DFT results

| Compound | Space group | System | Method | Vacuum work function [eV] | experiment |
|---|---|---|---|---|---|
| HfHg6 | P4/mmm | (110) surface | DFT (r2SCAN) | 3.86 | - |
| PdTe5(0001) slab | #164 | - | DFT (r2SCAN) | 4.42 | - |
| Ti2TaGe2(1 1 1) slab | #127 | - | DFT (r2SCAN) | 4.32 | - |
| ZrGe2(0 0 1) slab | #63 | - | DFT-PBEsol | 4.18 | - |
| C40 TaSi2 | P6422 | (11-21) surface | DFT (r2SCAN) | 4.40 | TaSi2 (P6222): work function 4.71 eV (298 K) |
| AuBi3(10-14) slab | #166 | - | r2SCAN+rVV10 | 4.27 | - |
| BaAuSi | P213 | (100) surface | DFT (r2SCAN) | 2.90 | - |
| BaW2O6(1 1 1) slab | #63 | - | DFT (r2SCAN) | 4.43 | - |